First-principles data

the reaction Al(N(CH3)2)F2* → AlF2* + N(CH3)2* on Al-terminated NiAl(100) by rev-vdW-DF2 (remark: this method missed its lab check) -> activation energy from the adsorbed reactant 0.86 eV, ETS − E(gas-phase reactant) -2.22 eV
BN (space group F-43m), Cr on B's site, charge -1, spin 2, about Cs symmetry, nucleus: B with 4 N at 1.51 to 1.58 Å, 2.61 Å from the atom with the most spin, mean of 2 alike by DFT-HSE06 (remark: in a test radical the isotropic part was over 25% off the all-electron value) -> principal ¹¹B hyperfine coupling constant of smallest magnitude 3.20 MHz, intermediate-magnitude principal value of the ¹¹B hyperfine tensor 3.41 MHz, largest-magnitude principal value of the ¹¹B hyperfine tensor 6.82 MHz, core polarisation term of the ¹¹B isotropic HFCC -0.19 MHz
InAlP2 (space group P-4m2), iron incorporated on the indium sublattice (Fe_In), chemical potentials referenced to the elemental phases by r2SCAN with HSE06 band edges (remark: not checked against measurements) -> defect formation enthalpy with the Fermi energy at midgap 1.30 eV, thermodynamically stable charge state at EF = E_VBM + Eg/2 -1 e
wurtzite GaN (space group P63mc), Si on Ga's site next to Zn on Ga's site, charge 0, atom: Si with 4 N at 1.74 to 1.79 Å, part of the defect by PBEsol ΔSCF on r2SCAN geometries (remark: such values missed their lab check; the frozen core may make Si's shifts 10 to 20% too large) -> Si 2p binding energy minus that of silicon substituting for gallium in charge state +1 -0.50 eV
anatase TiO2 with 2 In for Ti and 1 Mo for Ti in 16 formula units, lowest arrangement found, stress-free, space group P-4m2, the ideal anatase cell's axes a ≤ b by DFT (LDA) (remark: the same calculation in PBEsol on the r2SCAN+rVV10 structure missed its lab check) -> optical dielectric constant along the a axis 6.51, ε∞ along b 6.51, optical dielectric constant along the c axis 5.96
non-crystalline GeSe2, one HCl molecule, min.-energy site, 1 cell, d(center–nearest atom) = 3.3 Å in pristine glass, min. contact d(H···Se) = 2.26 Å by PBE0-D3(BJ) on r2SCAN+rVV10 geometries (remark: not checked against measurements; a learned potential made the glass) -> solution energy (relative to the free gas, negative if bound) -0.49 eV
amorphous gallium zinc oxide with an atomic Ga:Zn ratio of 5:1, Ga atom (bonded to 4 O at 1.85 to 1.93 Å), pristine, quenched model 3 by HSE06 on r2SCAN geometries (remark: such values missed their lab check; a learned potential made the glass) -> NQCC C_Q for Ga-71 26.6 MHz
B4 AlN with 2.08% As occupancy of the anion site, zero stress, Al48N47As supercell, homogeneous polarization switching via the layered hexagonal phase by DFT (LDA) (remark: not checked against measurements) -> energy barrier for polarization reversal 215.9 meV per formula unit, energy offset of the reversed-polarization state from the starting state, without dopant migration 0.0 meV per formula unit, switched charge density along c divided by two (Ps) 134.1 μC cm⁻²